{"compound": "CuAu-I ordered InGaAs2", "system": "Ga-site Hf, In and Ga in alternate (001) planes (the real alloy is mostly random), charge +1, atom: In with 4 As at 2.62 to 2.66 Å, 4.2 Å from the defect", "method": "PBEsol ΔSCF on r2SCAN geometries", "remark": "such values missed their lab check, which had only other elements; one k-point can split like atoms by about 0.3 eV", "core-level In 3d binding-energy shift (relative to the perfect crystal) [eV]": 0.23}